Calculated properties

[transition-state theory on rev-vdW-DF2//r2SCAN+rVV10] amorphous SiO2 with 4.1 OH per nm², reaction O-H* + MoCl5 → O-MoCl4* + HCl at a full inhibitor layer of tris(dimethylamino)(methyl)silane (bound by SiMe(NMe2)3 + H* → SiC5H15N2* + C2H7N; 1.4 per nm²), 1.45 nm² cell, gas at 10 Pa (remark: not checked against measurements; from a constrained structure, not a true saddle; one patch of a glass that a learned potential made; the adsorbed precursor is ionized, so this holds only at about one per cell; the slab has a lower form; with estimated vibrations): Arrhenius activation energy Ea with the adsorbed state as initial state, T = 400 °C = 0.64 eV, log10[k(400 °C)/s⁻¹] for the adsorbed precursor state reacting = 7.4